Computed values

| Compound | Case | Theory | Remark | Result |
|---|---|---|---|---|
| Ti on the Co site at the CSL interface between Si-terminated CoSi₂(111) and Ta-terminated TaN(0001) in the WC structure | solute on an Co site 1.5 Å from the interface, one per 0.86 nm², 7:12 cell match, 10.9° rotation, TaN strain -2.2% and -2.2% | r2SCAN meta-GGA | not checked against measurements; an idealized interface, with no sites tried inside the TaN | segregation energy from its most stable form, off the lattice sites beside an empty Co site, in bulk CoSi2 (negative if bound) -0.71 eV |
| aqueous-phase scission of the silicon–germanium bond in SiH₂(GeH₃)-GeH₃ (a molecular model for SiGe) by the NH₂O⁻ ion | 1 M etchant, 3 more waters treated explicitly, associative channel | PBE0-D3(BJ)/SMD//B3LYP-D4 | this method missed its lab check; the change with temperature is unreliable; ωB97M-V's barriers for Ge and SiGe are far above those from measured etch rates | log10 of the reaction rate per bond in 1/s from the Eyring equation at 80 °C with 1 M etchant 4.8 |